First-principles data

With r2SCAN+rVV10, we obtain for an M-phase (P21/c) Hf<sub>0.5</sub>Zr<sub>0.5</sub>O<sub>2</sub> (110) film with 8 layers of metal ions and vacuum on both sides (cations ordered in alternating Hf and Zr planes, 2 H<sub>2</sub>O per surface, in-plane cell area 38 Å²) (remark: not checked against measurements; sensitive to the arrangement of H) an absolute vacuum-level difference between the two surfaces of 0.02 eV and an ionisation energy minus that of the adsorbate-free film (taken from the bulk valence band edge, mean of both sides) of -0.33 eV. With PBEsol on r2SCAN+rVV10 geometries, we obtain for a substrate-free ZrO<sub>2</sub> film 8 cation layers thick, cut parallel to the (100) plane of the tetragonal P42/nmc crystal (top and bottom surfaces each with 3 HCl added per 37 Å², Miller indices of the 3.6 × 3.6 × 5.2 Å cell) (remark: not checked against measurements; some molecules are loosely bound and turn easily; sensitive to the arrangement of H) an absolute vacuum-level difference between the two surfaces of 0.00 eV. Calculations on a free-standing (100) film of 6 cation layers cut from rutile (P42/mnm) TiO2 (2×2 cell, with 1 NH3 taken up on each face per 54 Å² cell) with r2SCAN on r2SCAN+rVV10 geometries (remark: not checked against measurements; sensitive to the arrangement of H) yield an absolute vacuum-level difference between the two surfaces of 0.01 eV. Calculations on an M-phase (P21/c) HfO<sub>2</sub> (010) film with 6 layers of metal ions and vacuum on both sides (double-sided H<sub>2</sub>O adsorption, 1 per side per 26 Å² cell) with LDA on r2SCAN+rVV10 geometries (remark: not checked against measurements; sensitive to the arrangement of H) yield an absolute vacuum-level difference between the two surfaces of 0.29 eV.